Compound	Case	Method	Remark	Harmonic wavenumber of the guest with the glass held still (highest mode) [cm-1]	Harmonic wavenumber of the guest with the glass held still (2nd highest mode) [cm-1]
amorphous SiOCN containing 11 atomic percent hydrogen (modeled as Si40O40N18C10H14)	one Ne atom, at one cell's bottleneck, in a ring of 9 Si, 1 C, 3 N and 5 O atoms, centred 2.07 Å from the nearest atom of the undisturbed glass, closest contact Ne to H 2.28 Å, at the transition state	r²SCAN+rVV10	the glass is a bond-switching model	250	110